Calculated properties

Formula, Symmetry, Functional, Energy separation between the two highest valence bands [eV]
dipotassium terephthalate, "P21/c, No. 14", r2SCAN+rVV10, 0.00
strontium zinc oxysulfide, "P63mc, No. 186", r2SCAN, 0.00
RbBiSiS4, "P21/c, No. 14", r2SCAN+rVV10, 0.00
Sn2SiS4, P21/c, r2SCAN+rVV10, 0.03
BaZr4(PO4)6, R-3, r2SCAN, 0.00
TbMoO4Br, "P-1, No. 2", r2SCAN, 0.65
BeGeSb2, "I-42d, No. 122", r2SCAN+rVV10, 0.00
wurtzite AlP, P63mc, r2SCAN, 0.00